## trigonal gold antimonide (Au3Sb2) (space group #164), (11-20) face, 9.9 Å thin film
DFT (PBEsol) results
mean NN distance: 2.689 Å
extent of the slab's atomic coordinates along the surface normal: 7.883 Å
smallest interatomic separation: 2.625 Å

## 2H-NbS2, Sc_{Nb} defect, 12.5% Sc substitution
r2SCAN+D3(BJ) results
remark: doubtful: the cells may differ in a second way, such as a distortion that only some of them made, so their differences needn't come from the stated change
density of states N(E) averaged over approximately E_F ± 0.4 eV: 0.513 states/eV per atom